Task: estimate the r2SCAN result for Mg-substituted AlAs (F-43m, 1.56% Mg occupancy on the Al site, 3.4×10²⁰ cm⁻³) (neutral dopants in a periodic supercell, undoped r2SCAN lattice parameters, without SOC) (remark: not checked against measurements).
Answer: scattering potential of the dopant for valence band holes (product of cell volume and r.m.s. matrix element, wave vector change 0.48 Å⁻¹, 0.13 eV from the band edge) 41 eV Å³